Calculated properties

With PET-OMAD-S (machine-learned potential), we obtain for mercury sulfide in P3_221 a lowest optical phonon at the zone centre (negative if imaginary) of 32.61 cm⁻¹. With PET-OMat-S (machine-learned potential), we obtain for ZrWS8 in P422 a lowest optical phonon at the zone centre (negative if imaginary) of 127.2 cm⁻¹. With PET-OMAD-S (machine-learned potential), we obtain for B3InN2As2 in P3m1 a lowest optical phonon at the zone centre (negative if imaginary) of -36.71 cm⁻¹. Calculations on ordered Mg0.875Zn0.125O in P2/m (biaxial ε_∥ = -1.5%, (010) plane) with PBE yield a lowest optical phonon at the zone centre (negative if imaginary) of 132.7 cm⁻¹, a mean electronic relative permittivity of 3.345 and a long-wavelength refractive index (mean over directions) of 1.829.